DFT results

Within r²SCAN+SOC, the (010) surface of Mg2PdAu6 [C2/m] (7.9 Å film) is found to have a workfunction of 4.47 eV.
A sheet of VHfSe$_{4}$ [P2$_{1}$/m] (1-layer slab) was studied in HSE06+D3(BJ) (remark: doubtful: the cells may be in different spin or electronic states, so their differences needn't come from the stated change), where its workfunction equals 5.80 eV.
a (010)-oriented Ga$_{2}$Ca$_{3}$Ge$_{2}$ surface [Immm] (film 11.1 angstroms in thickness) was studied in r2SCAN meta-GGA, where its workfunction equals 3.62 eV.
a (11$\bar{2}$0)-oriented Sn$_{3}$In$_{3}$Au$_{3}$Pd surface [P3m1] (film 8.9 angstroms in thickness) was studied in r2SCAN meta-GGA, where its workfunction equals 4.39 eV.
Within AM05, a (100)-oriented Pd$_{6}$MnMg surface [I4mm] (film 7.8 angstroms in thickness) is found to have a workfunction of 4.48 eV.
a (10$\bar{1}$0)-oriented Sn$_{3}$PtRu$_{2}$Mg$_{3}$ surface [P$\bar{6}$2m] (film 19.4 angstroms in thickness) was studied in r²SCAN+SOC, where its workfunction equals 4.16 eV.
a (100)-oriented AuNbHf surface [P4/nmm] (film 8.5 angstroms in thickness) was studied in DFT-LDA, where its workfunction equals 4.06 eV.
The (110) surface of TiWN [I41md] (4.5 Å film) was studied in r2SCAN meta-GGA, where its workfunction equals 3.74 eV.
Within HISS, a (11$\bar{2}$0) slab of trinickel carbide (Ni$_{3}$C) [P6$_{3}$22] (film 11.3 angstroms in thickness) is found to have a workfunction of 4.70 eV.
Within r²SCAN+rVV10, a sheet of SnAsTe$_{3}$ [R3m] (N = 3 layers) is found to have a workfunction of 4.99 eV.
Within AM05, a (11$\bar{2}$0)-oriented ZnNiCaSr surface [R3m] (film 6.3 angstroms in thickness) is found to have a workfunction of 1.92 eV.
a (110)-oriented CrV$_{2}$Ti surface [P4/mmm] (film 8.3 angstroms in thickness) was studied in DFT-LDA, where its workfunction equals 4.69 eV.
Within r2SCAN meta-GGA, a (110) film of SnZr$_{8}$ (t$_{film}$ ≈ 14 Å, surface ∥ parent {100}_cubic, outermost Zr → Ti) (remark: doubtful) is found to have a workfunction of 3.73 eV.
Within DFT (PBEsol), a (001)-oriented orthorhombic NbCaO$_{3}$ surface (film 8.2 angstroms in thickness) is found to have a workfunction of 2.79 eV.
Within r²SCAN+rVV10, the (100) surface of Mn3Co4Ga [I4/mmm] (9.9 Å film) is found to have a workfunction of 4.60 eV.
Within r²SCAN+SOC, a (10$\bar{1}$0)-oriented Sn$_{2}$In$_{3}$RhSr$_{3}$ surface [P$\bar{6}$2m] (film 13.3 angstroms in thickness) is found to have a workfunction of 3.07 eV.